Calculations on Ca substituting for Sr in Sr2Zn7Al (C222) (1 in 6) with PBEsol yield a substitutional energy of -0.03 eV.
Calculations on Pb substituting for In in AuCu3In (C2/c) (1 in 6) with r²SCAN+rVV10+SOC (remark: doubtful: it includes the strain energy of another functional's geometry) yield a substitutional energy of 1.15 eV.
With BEEF-vdW, we obtain for a $\mathrm{Bi_{Mg}}$ center in orthorhombic magnesium germanium nitride (Pna2$_{1}$) (1 in every 8 substituted) (remark: doubtful: it includes the strain energy of another functional's geometry) a substitutional energy of 6.05 eV.
With MACE-MPA-0 (machine-learned potential), we obtain for a $\mathrm{Ni_{Co}}$ center (6-fold site) in AlCo$_{4}$Y (P-6m2) (1 in every 24 substituted) a substitutional energy of -0.17 eV.
With PBEsol, we obtain for a $\mathrm{Si_{Sn}}$ center in A15 triniobium tin (1 in every 8 substituted) a substitutional energy of -0.81 eV.
With vdW-DF, we obtain for Bi substituting for Sn in La6Sn2NO (Fm-3m) (1 in 8) (remark: doubtful: it includes the strain energy of another functional's geometry) a substitutional energy of 0.07 eV.
Calculations on a $\mathrm{Sn_{Te}}$ center in 1T-hafnium ditelluride (P-3m1) (1 in every 18 substituted) with LDA (remark: doubtful: it includes the strain energy of another functional's geometry) yield a substitutional energy of 1.91 eV.
With r2SCAN, we obtain for a $\mathrm{Na_{Sr}}$ center in ordered Sr$_{0.125}$Ca$_{0.875}$ (Fm-3m) (1 in every 4 substituted) a substitutional energy of 0.17 eV.
Calculations on a $\mathrm{H_{O}}$ center (site 2 of 4) in Ti$_{3}$Ba$_{4}$O$_{10}$ (Fmm2) (1 in every 20 substituted) with HSE06 (remark: doubtful: it includes the strain energy of another functional's geometry) yield a substitutional energy of 4.50 eV.
Calculations on a $\mathrm{Fe_{Ti}}$ center in ordered Zr$_{0.5}$Ti$_{0.5}$Te$_{2}$ (P2/m) (1 in every 4 substituted) with rVV10 yield a substitutional energy of 2.50 eV.
With PBEsol, we obtain for a $\mathrm{Pb_{Sn}}$ center in SnHgCu$_{2}$Te$_{4}$ (I-42m) (1 in every 4 substituted) a substitutional energy of 0.41 eV.
With PBEsol, we obtain for Ga substituting for Cu in chalcopyrite CuBSe2 (I-42d) (1 in 8) a substitutional energy of 2.34 eV.
With r2SCAN, we obtain for a $\mathrm{Cd_{Ag}}$ center in In$_{2}$AgSc$_{3}$ (P-3m1) (1 in every 6 substituted) a substitutional energy of -0.09 eV.
With r²SCAN+D3(BJ)-ATM, we obtain for Pt substituting for V in L10 VIr (P4/mmm) (1 in 16) a substitutional energy of 0.26 eV.
Calculations on a $\mathrm{S_{O}}$ center (site 1 of 2) in Li$_{2}$H$_{4}$O$_{2}$BrI (Pmm2) (1 in every 8 substituted) with PBEsol yield a substitutional energy of 3.27 eV.
Calculations on Cu substituting for Ni in Ti4Ni2O (Fd-3m) (1 in 8) with BEEF-vdW (remark: doubtful: it includes the strain energy of another functional's geometry) yield a substitutional energy of 0.65 eV.
With MS0, we obtain for a $\mathrm{Hf_{Ti}}$ center in In$_{5}$Ti$_{2}$ (P4/mbm) (1 in every 8 substituted) (remark: doubtful: it includes the strain energy of another functional's geometry) a substitutional energy of 0.01 eV.
Calculations on a $\mathrm{Be_{Mg}}$ center in MoMgN$_{2}$ (P6$_{3}$/mmc) (1 in every 8 substituted) with PBEsol yield a substitutional energy of 1.36 eV.
With r²SCAN+D3(BJ), we obtain for a $\mathrm{N_{O}}$ center in BiZn$_{2}$SbO$_{6}$ (R-3) (1 in every 18 substituted) (remark: doubtful: it includes the strain energy of another functional's geometry) a substitutional energy of 4.42 eV.
Calculations on a $\mathrm{Zn_{Si}}$ center in GaRh$_{2}$CaSi (I4mm) (1 in every 5 substituted) with PET-OMAD-S (machine-learned potential) yield a substitutional energy of 1.73 eV.
With HSE06, we obtain for Zn substituting for Cu in Ti5CuSb2 (C2/c) (1 in 4) a substitutional energy of -0.54 eV.
Calculations on a $\mathrm{Mg_{Li}}$ center in LiCs$_{2}$PO$_{4}$ (Cmc2$_{1}$) (1 in every 4 substituted) with AM05 (remark: doubtful: it includes the strain energy of another functional's geometry) yield a substitutional energy of 2.15 eV.
Calculations on a $\mathrm{Cd_{Ga}}$ center (12-fold site) in Ga$_{5}$PtCa (P4/mmm) (1 in every 20 substituted) with optB86b-vdW (remark: doubtful: it includes the strain energy of another functional's geometry) yield a substitutional energy of 0.13 eV.
With r2SCAN, we obtain for a $\mathrm{Mg_{Nb}}$ center in Nb$_{4}$O$_{5}$ (P4$_{2}$/nmc) (1 in every 16 substituted) a substitutional energy of 0.25 eV.